Calculated properties

Task: estimate the PBE result for Pt8GeSi3 in Pm.
Answer: volume 15 Å³ per atom

Task: estimate the PBE+D3(BJ) result for a 2D sheet of monoclinic SbP$_2$ in P2$_1$/m (1L nanosheet).
Answer: mean distance to the nearest neighbour 2.388 Å, height between the outermost atoms 3.046 Å, lattice constant a 3.582 Å and lattice constant b 7.931 Å

Task: estimate the r²SCAN+D3(BJ) result for a 2D sheet of monoclinic ZrPtS$_2$Se$_2$ in Pm (1L nanosheet) (remark: doubtful).
Answer: ionization energy 5.9 eV

Q: What does rSCAN give for a sheet of Sn2SSe?
A: The ionization energy is 4.4 eV.